DFT results

We ran RPBE on Al on Hf's site paired with one Hf vacancy in HfAl [Cmcm] (remark: not checked against measurements; its lowest form is Al vacancy plus 2 × Al on Hf's site) and found that its Eb (energy released on pairing) for Al vacancy and 2 × Al on Hf's site is 0.77 eV. We ran RPBE on Lu_Si-V_Si pair in LuSi [Cmcm] (remark: not checked against measurements) and found that its Eb (energy released on pairing) for Si vacancy and Lu on Si's site is 1.37 eV. When Re_Mo with an adjacent Te vacancy in freestanding single-layer 2H-MoTe2 is calculated with hybrid DFT (HSE06) (remark: not checked against measurements), the Eb (energy released on pairing) for neutral defects is 0.51 eV. When a vacancy of S beside a vacancy of S in the same plane in free-standing monolayer 1T-SnS2 is calculated with r2SCAN+rVV10 (remark: the same atoms are lower as another defect; not checked against measurements), the Eb (energy released on pairing) for neutral defects is 0.58 eV. We ran DFT (PBEsol) on Zr vacancy in ZrAl [Cmcm] (remark: not checked against measurements; its lowest form is Al vacancy plus Al on Zr's site) and found that its Eb (energy released on pairing) for Al vacancy and Al on Zr's site is 0.58 eV. We ran RPBE on Mo_Al-V_Al pair in Mo3Al [Pm-3n] (remark: not checked against measurements) and found that its Eb (energy released on pairing) for Al vacancy and Mo on Al's site is 0.01 eV. When F at the Se position paired with a vacancy of Se across the layer in a free-standing 2H-WSe2 monolayer is calculated with r2SCAN+rVV10 (remark: not checked against measurements), the Eb (energy released on pairing) for neutral defects is 0.34 eV. We ran RPBE on La on Si's site paired with one Si vacancy in LaSi2 [I41/amd] (remark: not checked against measurements) and found that its Eb (energy released on pairing) for Si vacancy and La on Si's site is 2.13 eV. When Nb on Mo's site beside a vacancy of S in free-standing monolayer 2H-MoS2 is calculated with r2SCAN+rVV10 (remark: not checked against measurements), the Eb (energy released on pairing) for neutral defects is 0.19 eV. When C at the S position paired with a vacancy of S across the layer in a free-standing 2H-WS2 monolayer is calculated with rev-vdW-DF2 (remark: not checked against measurements), the Eb (energy released on pairing) for neutral defects is 1.08 eV. When Re_Al-V_Al pair in Al6Re [Cmcm] is calculated with DFT (r2SCAN) (remark: not checked against measurements), the Eb (energy released on pairing) for Al vacancy and Re on Al's site is 0.05 eV. When V_S–V_S (adjacent, same plane) in free-standing 1T-PtS2 monolayer is calculated with rev-vdW-DF2 (remark: not checked against measurements), the Eb (energy released on pairing) for neutral defects is -0.03 eV.